We ran PBEsol on HSE06 geometries on a Ni atom occupying a Si lattice site (Ni_Si) in 3C-carborundum (3C polytype, charge 0, spin 1, about Cs symmetry, nucleus: C with 3 Si at 1.86 to 1.89 Å and 1 Ni at 1.95 Å, 1.95 Å from the atom with the most spin) and found that its isotropic ¹³C hyperfine coupling constant is 11.8 MHz, its ¹³C anisotropic hyperfine parameter b (A∥ = a + 2b) is 7.16 MHz and its Voronoi spin population of the atom is 0.170 electrons. When a Be–Ge defect pair (Be_C–Ge_C) in carbon [Fd-3m] (charge -1, spin 1/2, about C3v symmetry, nucleus: C with 4 C at 1.53 to 1.56 Å, 3.77 Å from the atom with the most spin, mean of 3 alike) is calculated with HSE06, the isotropic ¹³C hyperfine coupling constant is 19.2 MHz, the ¹³C anisotropic hyperfine parameter b (A∥ = a + 2b) is 2.95 MHz, the Voronoi spin population of the atom is 0.025 electrons, the s-projected spin magnetization within the atom's PAW sphere is 0.003 electrons and the N_p↑ − N_p↓ in the atom's PAW sphere is 0.010 electrons.